Calculated properties

Compound	Space group	System	Functional	Remark	Result
As1 Ga1	-	pair made of a substitutional Be impurity at the Ga site and a substitutional O impurity at the As site, charge -1, spin 1/2, about Cs symmetry, nucleus: Ga with 4 As at 2.45 to 2.46 Å, 4.05 Å from the atom with the most spin, mean of 2 alike	DD-PBE0 on HSE06 geometries	this charge is never the stable one; the isotropic part lacks core polarization	isotropic hf interaction constant a of ⁶⁹Ga 138 MHz; b(⁶⁹Ga) (axial hf term, A∥ = a + 2b) 5.13 MHz
β-Si3N4(0001) with 6.0 F and 6.0 NH per nm²	-	etch step (*N)SiF3 + HCl(g) → *NH + SiClF3(g) (HCl breaking the last Si-N back bond; once the site has reacted with 2 HF), 1.50 nm² cell	HSE06-D3(BJ)//r2SCAN+rVV10 with a CCSD(T) cluster correction	not checked against measurements	adsorption energy ΔE_ads of the unreacted species (more negative = more strongly bound) -0.27 eV; ΣE(isolated products) − ΣE(isolated reactants) -0.20 eV; reaction energy from separated reactants to adsorbed products -0.51 eV; desorption energy of the gas-phase product 0.31 eV
CdTe (F-43m) with As on 3.12% of the Te sites (4.5×10²⁰ cm⁻³)	-	periodic array of neutral dopants, at the undoped r2SCAN+rVV10 lattice, no spin-orbit coupling	r²SCAN	not checked against measurements	distance of E_F below the VB edge (undoped host, equal number of holes, jellium countercharge) 0.126 eV
Hf(NEtMe)4 adsorbed on bare wurtzite ZnO(10-10)	-	coverage 0.54 × 10¹⁴ cm⁻², molecular state	r2SCAN+rVV10	-	E_def(surface) 1.17 eV; adsorbate contribution to the deformation energy 3.16 eV; adsorbate-slab interaction energy, excluding deformation energies -8.20 eV; dispersion component of the adsorption energy from the nonlocal correlation functional -1.13 eV
α-cristobalite SiO2(101) with 4.9 single silanols per nm²	-	band of the antisymmetric C-H stretch of CH3 bonded to two Al (the lower in wavenumber of 2 such; one mode per cell) at the reacting site after the step O-SiMe3* + Al2Me6 → O-Al2Me5* + SiMe4 (earlier: SiMe3(NMe2) binds at O-H and loses NMe2 as HNMe2), 1.6 nm² cell	GGA-PBEsol	not checked against measurements; the product may have lower forms; rough, from few k-points	total in-plane IR intensity per cell (both components added) 0.7 km/mol
Ge(111), with one H on each top Ge atom	-	etch step (*Ge)3Ge(OH) + H2O(g) + H2O(g) → (*Ge)2Ge(OH)2 + *GeH + H2O(g) (H2O breaking the Ge-Ge back bond, with a second H2O as the proton's relay), 1.25 nm² cell	transition-state theory on RPBE//r2SCAN+rVV10	r2SCAN+rVV10 missed its lab check on barriers	log₁₀ of the surface reaction rate constant k (s⁻¹) from the adsorbed state at 25 °C -38.1
reaction Ru(C6H6)(chd)* → Ru(chd)* + C6H6* on Ru(10-11)	-	chd: 1,3-cyclohexadiene	rev-vdW-DF2	this method puts whole depositions too far uphill; an adsorbate's ring lies on the surface, and has nearly left its metal	energy change of the surface reaction, each species adsorbed on its own -3.29 eV
amorphous oxide of Ga and Zn in the atomic ratio 1:1	-	Zn atom (neighbours O at 1.90, 1.97 and 2.05 Å; H at 1.65 Å; nearest metal Zn at 2.99 Å; 1.65 Å from the defect) at interstitial H (charge -1; as H on metal; nearest metals Zn at 1.6 Å, Zn at 1.8 Å, Ga at 2.8 Å, Zn at 2.9 Å and Zn at 2.9 Å)	HSE06 ΔSCF on r2SCAN geometries	not checked against measurements; a learned potential made the glass; usually not the lowest form at this charge; without the cell's charged background, about 0.2 eV higher per unit of positive charge	Zn 2p BE shift vs. mean Zn BE of the defect-free film -0.50 eV
amorphous multicomponent oxide with In, Ga and Zn cations in a mole ratio of 3:1:1	-	Ga atom (bonded to 4 O; 3.69 Å from the defect) at an O vacancy (charge 0; the missing O was bonded to 3 In; nearest metals In at 1.7 Å, In at 1.9 Å, In at 2.0 Å, In at 3.6 Å and Zn at 3.7 Å)	r²SCAN	such values missed their lab check; a learned potential made the glass; the sign means little, as η is near 1	C_Q (e²qQ/h) of ⁷¹Ga 22.8 MHz; η_Q 0.94
oxidation of Si(SiH₃)₂(OH)-H at its Si-H bond by H₂O₂ with added NH₃ in aqueous solution (cluster model of Si)	-	extra explicit H2O: 3, etchant: 1 M and preassociated, oxidation: multistep	ωB97M-V/SMD//B3LYP-D4	this method missed its lab check	largest free energy barrier at 25 °C measured from the reactants or any preceding minimum 99.9 kJ mol⁻¹; per-bond log10 TST rate (rate in s⁻¹) for 1 M preassociated etchant at T = 25 °C -4.7
amorphous multicomponent oxide with In, Ga and Zn cations in a mole ratio of 1:3:2	-	Zn atom (bonded to 5 O; 2.88 Å from the defect) at interstitial H (charge +1; as a hydroxyl; nearest metals Zn at 2.3 Å, In at 2.6 Å, Ga at 2.8 Å, Zn at 2.9 Å and Ga at 2.9 Å)	HSE06 on r2SCAN geometries	such values missed their lab check; a learned potential made the glass; includes a lasting rearrangement of the glass	⁶⁷Zn NMR quadrupolar coupling parameter C_Q -27.9 MHz
H-saturated diamond(100)-(2×1) dimer rows, one H per dimer atom	-	etch step (*C)2(*CH)CH + F2(g) → (*C)2CHF + *CHF (F2 breaking the C-C dimer bond), 1.01 nm² supercell	r2SCAN+rVV10	not checked against measurements	reaction energy referenced to the separated reactants -2.32 eV; best-site reaction energy, ΔE_r, with the separated reactants as the zero of energy -2.87 eV
pre-reaction complex of the gas-phase ligand exchange GeCl(CH₃)₃ + Al(CH₃)₃ → Ge(CH₃)₄ + Al(CH₃)₂Cl	-	singlet state	ωB97X-D3(BJ)	-	Al-Cl bond distance (bond that forms during the reaction) 2.53 Å; Al–Cl Mayer BO (bond made in the reaction) 0.34
gas-phase dissociative electron attachment e⁻ + SiMe2(OEt)2 → SiMe2(OEt) + OEt⁻	-	-	CCSD(T)//ωB97X-D3(BJ)	not checked against measurements	reaction threshold energy from thermochemistry at 0 K 3.61 eV
non-crystalline Ga₂O₃	-	Ga atom (bonded to 4 O; 3.19 Å from the defect) at interstitial H (charge -1; as a hydroxyl; nearest metals Ga at 2.4 Å, Ga at 2.4 Å, Ga at 2.5 Å, Ga at 3.0 Å and Ga at 3.2 Å)	LAK on r2SCAN geometries	such values missed their lab check; a learned potential made the glass; metals trap two of the electrons	C_Q (e²qQ/h) of ⁷¹Ga -15.3 MHz
F transfer from adsorbed SiHF₃ to the Mo/Si-terminated tetragonal MoSi₂(110) surface to give SiHF₂* and F*	-	-	r2SCAN+rVV10//rev-vdW-DF2	the same calculation in rev-vdW-DF2 missed its lab check; it probably has a faster way to split	transition-state energy relative to the adsorbed reactant 1.19 eV; transition-state energy relative to the gas-phase reactant -0.01 eV
molybdenite (MoS₂)	#194	substitutional Rh impurity at the Mo site	DD-RSH-CAM	-	E_ZPL (electron capture, initial charge 0) 0.70 eV; configuration-coordinate crossing-point barrier for electron capture by the 0 charge state 0.66 eV; E_em (radiative e⁻ capture, initial charge 0) 0.57 eV
reaction Mo(PhMe)2(g) + 20/3 (CH3)2NNH2(g) → Mo(s) + 20/3 CH3NCH2(g) + 20/3 HCN(g) + 22/3 CH4(g)	-	-	ωB97M-V with measured sublimation enthalpies	this method missed its lab check	reaction enthalpy ΔH at T = 298 K 1.23 eV
reconstructed hydroxylated tetragonal SrTiO₃(001) with SrO termination, μ2-OH bridging two Sr plus lattice OH, after substitution of 1.7 OH/nm² by F	-	1.21 nm² supercell	r2SCAN+rVV10	-	back-bond scission count per cell 0
GaMe3 adsorbed on bare monoclinic WO3(001)	-	coverage 0.92 per nm², reacted: split into GaC2H6 (on O) and CH3 (on O), 1 Ga-C bond opened	r2SCAN+rVV10	not checked against measurements; electrons probably enter the slab's conduction band, so it's sensitive to the cell and method; other products may be lower	ΔE_ads, reactive, from the gas phase (exothermic < 0) -1.79 eV
reaction Ni(Me-amd)* → Ni* + Me-amd* on Ni/Si-terminated NiSi(010) (axes b < a < c)	-	Me-amd: N,N'-dimethylacetamidinate	harmonic transition-state theory on rev-vdW-DF2	this method missed its lab check on barriers; the barrier may be too low, as DFT didn't follow the whole path	log10 of the forward rate constant in s⁻¹ at 200 °C 8.0; log10 of the forward rate constant in s⁻¹ at 300 °C 8.9; log10 of the forward rate constant in s⁻¹ at 400 °C 9.6; log₁₀(k_−1/s⁻¹), reverse step, per site with θ = 1 for each reacting adsorbate, T = 300 °C 6.7
antiparallel GaSe-type AlS/HfS₂ heterobilayer (AlS on top) in AbC/AccA stacking	-	atomic planes listed from the bottom, A/B/C for anions, layers strained to share one in-plane unit cell	HSE06-D3(BJ) on r2SCAN+rVV10 geometries	not checked against measurements	potential step ΔV (upper minus lower vacuum) 10.4 mV
EtCp adsorbed on Si-terminated NiSi2(111) precovered with 15.6 Si per nm²	-	supercell area of 1.15 nm²	r2SCAN+rVV10//rev-vdW-DF2	the same calculation in rev-vdW-DF2 missed its lab check on clean surfaces	formation energy relative to CH₄(g) and H₂(g) 6.64 eV
thermal ALD of Ti5Si3 on Si/Ti-terminated Ti5Si3(0001) from TiCpCl3, then SiCl4, then H2	-	doses: 10 Pa for 2 s then 100 Pa for 10 s then 100 Pa for 10 s, with 5 s purges	a mean-field microkinetic model on r2SCAN+rVV10//rev-vdW-DF2 (worse than guessing on published processes)	this model missed its lab check; the model has no sink for the precursor's carbon, so any that stays limits growth; some by-products' volatility is assumed; no growth of Ti5Si3, with solid TiCl3 favoured; that may be false, as this functional puts deposition too far uphill	net Si loading per cycle at T = 100 °C 0.00 atoms/nm²; net Ti loading per cycle at T = 100 °C 0.00 atoms/nm²